DFT results

- LaAlO3 in I4/mcm: DFT (LDA) (remark: doubtful: it includes the strain energy of another functional's geometry) formation energy -3.64 eV/atom; vs observed: La2Al2O6 (R-3c): formation enthalpy -3588 kJ/mol (298 K)
- ordered AlAs0.5P0.25Sb0.25 in Cm: DFT-PBE formation energy -0.40 eV/atom
- TiS in P-6m2: DFT-r2SCAN (remark: doubtful: it includes the strain energy of another functional's geometry) formation energy -1.64 eV/atom; vs observed: TiS (P63/mmc): formation enthalpy -63.4 kcal/mol (298 K)
- MgCd4HgSe3S3 in Cm: AM05 formation energy -0.65 eV/atom
- MoReSe3S, sheet: DFT-PBEsol formation energy -0.47 eV/atom
- TaVNbTe6 in Cm: DFT-PBEsol formation energy -0.41 eV/atom
- Ta2MoCo in Fm-3m: PET-OMat-S (machine-learned potential) formation energy -0.13 eV/atom
- SnPS3 in R-3: rev-vdW-DF2 formation energy -0.43 eV/atom
- ordered Ga0.25Sc0.25Al0.5N in Pm: optB88-vdW (remark: doubtful: it includes the strain energy of another functional's geometry) formation energy -1.41 eV/atom
- CdSO4 in Cmcm: MACE-MPA-0 (machine-learned potential) formation energy -1.54 eV/atom; vs observed: CdSO4 (Pmn21): formation enthalpy -926.17 kJ/mol (298 K)
- double perovskite Cs2AgInF6 in Fm-3m: DFT-r2SCAN formation energy -2.65 eV/atom
- NaScPd2 in P4/mmm: DFT-PBE formation energy -0.57 eV/atom